DFT results

formula  theory  result
a Σ19(116) grain boundary in Rh with H in hole 1 and S in hole 3 and H for its roomy atom and P for its tight atom  PET-MAD (a learned potential)  mean segregation energy ΔE_seg per point defect -0.668 eV; interfacial energy of the grain boundary 0.326 J/m²; volume expansion per unit boundary area 0.963 Å
Si hopping along O-Sn(for Si⁴⁺)-O at a Si(110)/SiO2 interface, model D (around 28: Si-O-Si 158° and 135°)  PET-MAD (a learned potential)  formation energy (reference: atom in c-Si) 2.87 eV; site energy difference (final site minus initial site) -1.27 eV